Calculations on TiAl(101) on Zr-terminated CaZrO3(010) with r2SCAN+rVV10 yield an equilibrium interface separation d_eq of 1.05 Å.
With r²SCAN, we obtain for Ti2C [R-3m] a shear modulus G of 69 GPa and a modulus of elasticity of 179 GPa.
Calculations on BAs(110) covered by TiSi2 with r²SCAN yield an energy per unit interface area of 1.04 J m-2.
Calculations on InGaZnO4(11-20) [R3m] grown on LiF(100) [Fm-3m] with r2SCAN+rVV10 yield a work of separation per unit area of 0.534 J m-2, a shortest nearest-neighbour distance across the interface of 2.09 Å and an interface dipole of 0.345 eV.
Calculations on a SrTiO3(100) [Pm-3m]/Ba2MgWO6(100) [Fm-3m] stack with r2SCAN+rVV10 with HSE06 band edges yield a valence band offset E_v(film) − E_v(substrate) of 0.505 eV and a conduction band offset E_c(film) − E_c(substrate) of -0.449 eV.
Calculations on the ZnS0.125Te0.875–MgS heterointerface (substrate: ZnSe0.746Te0.254(110)) with HSE06 with spin–orbit coupling yield a conduction band offset E_c(second layer) − E_c(first layer) of -0.169 eV, a valence band offset E_v(first layer) − E_v(second layer) of 2.61 eV, a calculated E_g(first layer) of 1.85 eV and a calculated E_g(second layer) of 4.29 eV.
Calculations on a CdSe(110) [F-43m]/CuInTe2(110) [I-42d] stack with r2SCAN+rVV10 with HSE06 band edges yield a valence band offset E_v(film) − E_v(substrate) of -1.01 eV and a conduction band offset E_c(film) − E_c(substrate) of -0.455 eV.
Calculations on InSe(0001) [P-6m2] grown on Ag2BaGeS4(100) [I-42m] with r2SCAN+rVV10 yield a work of separation per unit area of 0.230 J m-2, a shortest nearest-neighbour distance across the interface of 3.39 Å and an interface dipole of -0.0833 eV.
With r2SCAN+rVV10, we obtain for CoSi2(111) [Fm-3m] grown on Pd7Se2(100) [P2_1/c], coincidence cell 4 a work of separation per unit area of 3.31 J m-2, a shortest nearest-neighbour distance across the interface of 2.27 Å and a contact potential difference (CPD) of -0.0192 eV.
Calculations on Zn8TeSe2S5 [I-4] with r²SCAN yield a shear modulus G of 33 GPa and a modulus of elasticity of 85 GPa.
With r²SCAN, we obtain for the (1 0 3) Ir2ErCa surface [P4/mmm] a γ_surf of 1.53 J m-2.
Calculations on Fm-3m VN(100) on Fd-3m MgAl2O4(100) with r2SCAN+rVV10 yield a shortest nearest-neighbour distance across the interface of 1.91 Å.
Calculations on a SrTiO3(100) [Pm-3m]/Ga2AsP(001) [P-4m2] [zincblende (100)] stack, coincidence cell 3 with r2SCAN+rVV10 with HSE06 band edges yield a valence band offset E_v(film) − E_v(substrate) of -2.42 eV and a conduction band offset E_c(film) − E_c(substrate) of -0.845 eV.
Calculations on Fm-3m KCl(100) on P4/nmm AcOBr(001) with r2SCAN+rVV10 with HSE06 band edges yield a valence band offset E_v(film) − E_v(substrate) of -0.474 eV and a conduction band offset E_c(film) − E_c(substrate) of 0.937 eV.
With r2SCAN+rVV10, we obtain for TiSi(210) [Pnma] grown on C(100) [Fd-3m], coincidence cell 2 a shortest nearest-neighbour distance across the interface of 1.96 Å and an interface dipole of -1.20 eV.
With r2SCAN with hybrid band edges, we obtain for a-LaO0.91N0.39 on 4H-SiC (remark: a learned potential made the glass) a valence band offset E_v(semiconductor) − E_v(insulator) of 0.0880 eV.